At the r2SCAN on r2SCAN+rVV10 geometries level, a free-standing (11-20) film of 10 cation layers cut from wurtzite (P63mc) ZnO (with 1 HCl taken up on each face per 29 Å² cell) (remark: not checked against measurements) shows an E_surf (mean of both faces, relative to the crystal and free HCl at 0 K) of 0.15 J m⁻², an energy relative to bulk wurtzite (P63mc) and isolated HCl at 0 K of 26.7 meV per cation and a total-energy change on adsorption per HCl added to the pristine slab (negative if stabilizing) of -1.849 eV.
As measured, Cu (fcc, Fm-3m) has a mean surface energy of 1.75 J/m². At the r2SCAN+rVV10 on rescaled PBEsol geometries level, the Cu(465) surface (space group Fm-3m) (unreconstructed, vicinal to (111)) (remark: not checked against measurements) shows an E_surf of 1.98 J m⁻².
According to HSE06 on r2SCAN+rVV10 geometries, a free-standing (101) film of 4 cation layers cut from polar orthorhombic (Pca21) ZrO2 (polar axis c, with 1 × (OH⁻ added on the positive face and H⁺ added on the negative face) per 37 Å² cell) (remark: not checked against measurements) has an E_surf (mean of both faces, relative to the crystal and free H2O at 0 K) of 1.13 J m⁻², an E − E_ref (ref.: bulk monoclinic P21/c with isolated H2O at 0 K) of 714.1 meV per cation, a relative energy of the parent bulk polymorph, referenced to bulk monoclinic P21/c of 62.7 meV per cation and a total-energy change per pair of compensating surface charges, relative to the bare film, with H2O consumed (negative if favored) of -2.277 eV.
At the RPBE//rev-vdW-DF2 level, the Rh2 Si1(101) surface (space group Pnma) (outer planes as cut: Rh/Rh/Rh/Si at depths of 0.0/0.2/0.4/0.7 Å, number 1 by rising energy of 2 such terminations, which differ deeper down, axes: 5.5 × 3.9 × 7.4 Å) (remark: not checked against measurements) shows an E_surf (at mid-range chemical potentials) of 2.11 J m⁻².
At the PBEsol on r2SCAN+rVV10 geometries level, a free-standing (110) film of 8 cation layers cut from monoclinic (P21/c) HfO2 (2×1 cell, bare) (remark: not checked against measurements) shows an E_surf (mean of both faces) of 1.53 J m⁻², an energy above the bulk monoclinic (P21/c) polymorph of 452.0 meV per cation and a magnitude of the vacuum potential step across the slab of 0.00 eV.
According to LDA on r2SCAN+rVV10 geometries, a free-standing (001) film of 8 cation layers cut from β (C2/m) Ga2O3 (indexed on a 12.2 × 3.0 × 5.8 Å cell, bare) (remark: not checked against measurements) has an E_surf (mean of both faces) of 1.70 J m⁻², an energy relative to the bulk β (C2/m) phase of 247.0 meV per cation and a magnitude of the vacuum potential step across the slab of 0.00 eV.
According to optB88-vdW//rev-vdW-DF2, the (01-11) surface of Ni2Al3 (space group P-3m1) (outer planes as cut: Al/Al/Ni/Al at depths of 0.0/1.1/1.4/1.9 Å, axes: 4.0 × 4.0 × 4.9 Å) (remark: not checked against measurements) has an E_surf (at mid-range chemical potentials) of 1.90 J m⁻².
According to PBEsol on r2SCAN+rVV10 geometries, a free-standing fluorite-type CeO2 (Fm-3m) nanosheet with (110) faces and 5 cation layers (bare) (remark: not checked against measurements) has an E_surf (mean of both faces) of 1.17 J m⁻², an energy relative to the bulk cubic (fluorite, Fm-3m) phase of 609.1 meV per cation and a magnitude of the vacuum potential step across the slab of 0.00 eV.
At the RPBE//rev-vdW-DF2 level, the (10-11) surface of NbSi2 (space group P6422) (outer planes as cut: Si/Si/Si/NbSi at depths of 0.0/0.1/0.7/1.2 Å) (remark: not checked against measurements) shows an E_surf (at mid-range chemical potentials) of 1.85 J m⁻².
At the rev-vdW-DF2 level, the (110) surface of PtSi (space group Pnma) (outer planes as cut: Pt2/Si/Si/Pt at depths of 0.0/0.6/1.0/1.5 Å, axes: 5.7 × 3.6 × 6.0 Å) (remark: not checked against measurements) shows an E_surf (at mid-range chemical potentials) of 1.71 J m⁻², an E_surf (Si-poor limit) of 1.61 J m⁻² and an E_surf (Si-rich limit) of 1.82 J m⁻².
At the one-shot HSE06 on r2SCAN+rVV10 orbitals and geometries level, a freestanding (110)-oriented Hf0.5Zr0.5O2 thin film 8 cation layers thick, cut from the ferroelectric orthorhombic Pca2_1 phase (polar axis c, Hf and Zr in alternate planes, 1×2 cell, bare) (remark: not checked against measurements) shows an E_surf (mean of both faces) of 1.59 J m⁻², an energy above the bulk monoclinic (P21/c) polymorph of 523.9 meV per cation and a relative energy of the parent bulk polymorph, referenced to bulk monoclinic P21/c of 66.7 meV per cation.
At the HSE06 on r2SCAN+rVV10 geometries level, a freestanding anatase (I41/amd) TiO2 (110) slab with 12 cation layers (with 1 H2O taken up on each face per 25 Å² cell) (remark: the same calculation in r2SCAN+rVV10 missed its lab check) shows an E_surf (mean of both faces, relative to the crystal and free H2O at 0 K) of 0.33 J m⁻² and a total-energy change on adsorption per H2O added to the pristine slab (negative if stabilizing) of -1.426 eV.
According to r2SCAN+rVV10, a free-standing (110) film of 4 cation layers cut from rutile (P42/mnm) SnO2 (at +2% biaxial strain, bare) (remark: not checked against measurements) has an E_surf (mean of both faces, relative to the equally strained crystal) of 1.50 J m⁻², an energy relative to the bulk rutile (P42/mnm) phase without strain of 569.5 meV per cation, an energy of the equally strained crystal that it was cut from relative to the bulk rutile (P42/mnm) phase without strain of 46.6 meV per cation and a magnitude of the vacuum potential step across the slab of 0.00 eV.
At the r2SCAN+rVV10 level, a free-standing (10-11) film of 4 cation layers cut from hexagonal (P-3m1) La2O3 (indexed on a 3.9 × 3.9 × 6.1 Å cell, bare) (remark: not checked against measurements) shows an E_surf (mean of both faces) of 1.50 J m⁻², an energy relative to the bulk hexagonal (P-3m1) phase of 641.8 meV per cation and a magnitude of the vacuum potential step across the slab of 0.01 eV.
At the optB88-vdW//rev-vdW-DF2 level, the Rh1 Si1(111) surface (space group Pnma) (outer planes as cut: Rh/Rh/Si/Rh at depths of 0.0/0.2/1.1/1.2 Å, axes: 5.6 × 3.1 × 6.4 Å) (remark: not checked against measurements) shows an E_surf (at mid-range chemical potentials) of 2.05 J m⁻².
Experimentally, Ti (phase not stated) has a mean surface energy of 1.7 J/m² (high temperature, printed temperature unit doubtful). According to PBEsol, the Ti(01-14) surface (space group P63/mmc) (unreconstructed, vicinal to (0001)) (remark: not checked against measurements) has an E_surf of 2.24 J m⁻².